| crystal | system | method | remark | result |
|---|---|---|---|---|
| surface-bound NH2 on silicon-terminated NbSi2(10-12) | - | rev-vdW-DF2 | this method missed its lab check | formation energy (against NH3(g) and H2(g)) -1.27 eV |
| adsorbed H atom on O-precovered Ru(0001), O precoverage 10.1 × 10¹⁴ cm⁻² | cell cross-section 1.59 nm^2 | RPBE//rev-vdW-DF2 | the same calculation in rev-vdW-DF2 missed its lab check on clean surfaces | formation energy (against H2(g)) -0.12 eV |
| CHCHCHC adsorbed on CsCl-type RuSi(110) with Ru/Si termination | - | r2SCAN+rVV10//rev-vdW-DF2 | the same calculation in rev-vdW-DF2 missed its lab check | formation energy (against CH4(g) and H2(g)) 5.59 eV |
| peroxy linkage formed by self-trapped holes (charge state +2) in an amorphous oxide of In and Zn in the atomic ratio 1:2 | on atoms within a few Å of an O site at the top of the valence band, originally bonded to Zn at 1.91 Å, Zn at 2.00 Å, In at 2.11 Å, Zn at 2.40 Å, Fermi level at the conduction band minimum, against the perfect film | HSE06 | a learned potential made the glass; not checked against measurements, and a related check on crystals missed; one site in one model | formation energy (charge +2) 2.47 eV |
| interstitial O in non-crystalline InGaZnO4 | at a site where it rests at charge 0 as a peroxide ion, with O bonded to Ga at 1.96 Å, Zn at 2.07 Å, In at 2.38 Å, and O bonded to Ga at 2.05 Å, Ga at 2.12 Å, In at 2.38 Å, Fermi level at the conduction band minimum, against ½O2 | r²SCAN | a learned potential made the glass; not checked against measurements, and a related check on crystals missed; one site in one model | formation energy (charge 0) 0.54 eV |
| N dopant at the O site of amorphous In-Zn-O with cation ratio In:Zn = 1:1 | at an O site originally bonded to Zn at 1.96 Å, In at 2.09 Å, In at 2.14 Å, Zn at 2.22 Å, Fermi level at the conduction band minimum, against ½N2 and ½O2 | HSE06 | a learned potential made the glass; not checked against measurements, and a related check on crystals missed; a single hole may be bound too weakly; one site in one model | formation energy (charge 0) 4.58 eV |
| substitutional chlorine impurity (Cl_O) in amorphous In-Ga-Zn-O of composition In:Ga:Zn = 10:1:1 | averaged over sites, Fermi level at E_C, chemical potentials from ½Cl2 and ½O2 | HISS | a learned potential made the glass; not checked against measurements; some sites trap no further electrons | formation energy (charge +1) 1.77 eV |
| Rh(hfac)(CO) adsorbed on Rh(111) | hfac: hexafluoroacetylacetonate | RPBE//rev-vdW-DF2 | the same calculation in rev-vdW-DF2 missed its lab check | formation energy (against Rh(s), CH4(g), H2O(g), HF(g) and H2(g)) 13.85 eV |